First-principles data

compound  case  method  remark  result
monoclinic HfO2 (-111) surface after fluorination (18.3 × 10¹⁴ F atoms/cm²)  surface Hf atom (bonded to 4 O and 4 F; 2.4 Å below the adsorbate-free surface's top heavy atom; one of 3 alike) beside intact adsorbed SiMe3(NMe2), 0.76 nm⁻² coverage  HSE06 ΔSCF on r²SCAN+rVV10 geometries  its lab check passed, but had no case like this; the surface is metastable, as it has a lower form; its calibration, in a metal, may not carry over; a bond of the surface opens; less sure for a transition metal in a compound  core-level Hf 4f7/2 binding energy (from the vacuum level of the adsorbate-free surface, calibrated to one measured line) 24.81 eV
clean (110)-oriented RuAl surface  Hf atom (in C11H22HfN3; bonded to 3 N and C, and to Ru and Al of the surface) of reacted HfCp(NMe2)3 (split into C11H22HfN3 (on Al and Ru) and H (on Ru)), 1.00 nm⁻² coverage  PBEsol ΔSCF on r²SCAN+rVV10 geometries  its lab check passed, but had no case like this; its calibration, in a metal, may not carry over; other products may be lower; less sure for a transition metal in a compound  core-level Hf 4f7/2 binding energy (from the Fermi level, calibrated to one measured line) 14.98 eV
α-cristobalite SiO2(101) with 4.9 single silanols per nm²  Hf atom (in C6H20HfN3O3Zr; bonded to 3 O, and to 2 O of the surface) of the adsorbed product of the step Hf-O-H* + Zr(NMe2)4 → Hf-O-Zr(NMe2)3* + HNMe2 (earlier: HfCl4 binds at O-H and loses Cl as HCl, then H2O replaces the grafted group's Cl with OH, releasing HCl (three times)), coverage 0.61 per nm²  r²SCAN ΔSCF on r²SCAN+rVV10 geometries  its lab check passed, but had no case like this; its calibration, in a metal, may not carry over; the product may have lower forms; less sure, as electrons probably drifted into a level that the hole pulls down; less sure for a transition metal in a compound  core-level Hf 4f7/2 binding energy (from the vacuum level of the adsorbate-free surface, calibrated to one measured line) 22.43 eV
Ir(111), with a quarter layer of O in fcc hollows (2×2)  Hf atom (in HfI3; bonded to 3 I, and to 2 O and 2 Ir of the surface) of reacted HfI4 (split into HfI3 (on Ir and O) and I (on Ir)), coverage 0.98 per nm²  r²SCAN ΔSCF on r²SCAN+rVV10 geometries  its lab check passed, but had no case like this; its calibration, in a metal, may not carry over; other products may be lower; less sure for a transition metal in a compound  core-level Hf 4f7/2 binding energy (from the Fermi level, calibrated to one measured line) 15.34 eV